Computed values

Q: What does HSE06 hybrid DFT give for the TiV$_{2}$ (10$\bar{1}$0) surface (space group P6$_{3}$/mmc) (d$_{slab}$ = 4.3 Å) (remark: doubtful: it includes the strain energy of another functional's geometry)?
A: The surface energy is 2.1 J/m².

Task: estimate the WC result for the LaPtAuGa$_{2}$ (110) surface (space group P4/nmm) (d$_{slab}$ = 6.6 Å) (remark: doubtful: it includes the strain energy of another functional's geometry).
Answer: surface energy 1.4 J/m²

Task: estimate the MACE-MPA-0 (machine-learned potential) result for the (11-20) surface of In4GaAs3Sb2 (space group R3m) (4.4 Å film).
Answer: surface energy 0.3 J/m²

Q: What does DFT-LDA give for the (010) surface of MgHgS2 (space group Cm) (9.4 Å film) (remark: doubtful: it includes the strain energy of another functional's geometry)?
A: The surface energy is 0.5 J/m².

Q: What does r2SCAN meta-GGA give for the Au$_{2}$Ag (001) surface (space group I4/mmm) (d$_{slab}$ = 6.1 Å)?
A: The surface energy is 0.9 J/m².

Q: What does DFT (PBEsol) give for the MgCd$_{2}$S$_{2}$Te (11$\bar{2}$0) surface (space group P3m1) (d$_{slab}$ = 8.5 Å)?
A: The surface energy is 0.3 J/m².

Q: What does r²SCAN+D3(BJ)-ATM give for the (100) surface of Hf2PdCu2 (space group P4/mbm) (3.4 Å film)?
A: The surface energy is 2.1 J/m².

Task: estimate the HSE06 hybrid DFT result for the Ti$_{4}$FeZn (101) surface (space group P4/mmm) (d$_{slab}$ = 11.3 Å) (remark: doubtful: it includes the strain energy of another functional's geometry).
Answer: surface energy 2.5 J/m²

Task: estimate the r2SCAN meta-GGA result for the (010) surface of SrYCuSe3 (space group P21/m) (8.1 Å film).
Answer: surface energy 0.7 J/m²

Task: estimate the HSE06 hybrid DFT result for the (010) surface of CsKPt2O4 (space group Amm2) (5.1 Å film) (remark: doubtful: it includes the strain energy of another functional's geometry).
Answer: surface energy 0.1 J/m²

Q: What does HSE06 hybrid DFT give for the (100) surface of RuCo2CuAl4 (space group I4/mmm) (5.9 Å film) (remark: doubtful: it includes the strain energy of another functional's geometry)?
A: The surface energy is 1.8 J/m².

Q: What does BEEF-vdW give for the Mo$_{3}$N$_{2}$ (10$\bar{1}$1) surface (space group R$\bar{3}$c) (d$_{slab}$ = 8.3 Å) (remark: doubtful: it includes the strain energy of another functional's geometry)?
A: The surface energy is 2.1 J/m².

Q: What does PET-MAD-S 1.6 (machine-learned potential) give for a (10$\bar{1}$0) slab of Mg$_{2}$Si (dimagnesium silicide) (space group P$\bar{6}$2m) (d$_{slab}$ = 6.1 Å)?
A: The surface energy is 1.0 J/m².

Task: estimate the rev-vdW-DF2 result for the (100) surface of ScNbPt2Sn2 (space group Pmn21) (6.6 Å film) (remark: doubtful: it includes the strain energy of another functional's geometry).
Answer: surface energy 1.8 J/m²

Task: estimate the HSE06 hybrid DFT result for the GaAlS$_{2}$Se (010) surface (space group Cm) (d$_{slab}$ = 9.3 Å) (remark: doubtful: the cells may differ in a second way, such as a distortion that only some of them made, so their differences needn't come from the stated change).
Answer: surface energy 0.4 J/m²

Task: estimate the DFT-LDA result for the (010) surface of Sr5Si4 (space group C2/m) (7.2 Å film) (remark: doubtful: it includes the strain energy of another functional's geometry).
Answer: surface energy 1.1 J/m²

Task: estimate the PET-OMat-S (machine-learned potential) result for the Pd$_{2}$Al (100) surface (space group Pnma) (d$_{slab}$ = 10.8 Å).
Answer: surface energy 1.5 J/m²

Task: estimate the HISS result for the (101) surface of Nb5AlSn2 (space group I4/mcm) (4.6 Å film) (remark: doubtful: it includes the strain energy of another functional's geometry).
Answer: surface energy 2.0 J/m²

Q: What does DFT (PBEsol) give for the Fe$_{4}$Ni$_{5}$ (010) surface (space group Immm) (d$_{slab}$ = 8.8 Å) (remark: doubtful: a label or description may not fit the structure that was computed)?
A: The surface energy is 2.9 J/m².

Q: What does rMS-RPBEl give for the BaPd$_{2}$Ge (11$\bar{2}$0) surface (space group R$\bar{3}$m) (d$_{slab}$ = 4.4 Å) (remark: doubtful: it includes the strain energy of another functional's geometry)?
A: The surface energy is 0.7 J/m².

Task: estimate the r2SCAN meta-GGA result for the KCd$_{2}$F$_{5}$ (100) surface (space group Immm) (d$_{slab}$ = 5.2 Å).
Answer: surface energy 0.7 J/m²

Q: What does HSEsol give for the CaMg$_{3}$Zn (010) surface (space group P2$_{1}$/m) (d$_{slab}$ = 8.5 Å) (remark: doubtful: it includes the strain energy of another functional's geometry)?
A: The surface energy is 0.8 J/m².

Q: What does DFT (PBEsol) give for the Rb$_{2}$N$_{3}$I (100) surface (space group P4/mbm) (d$_{slab}$ = 15.5 Å)?
A: The surface energy is 0.2 J/m².

Q: What does r²SCAN+SOC give for the TaV$_{5}$C$_{4}$ (100) surface (space group C2/m) (d$_{slab}$ = 12.3 Å) (remark: doubtful: it includes the strain energy of another functional's geometry)?
A: The surface energy is 2.5 J/m².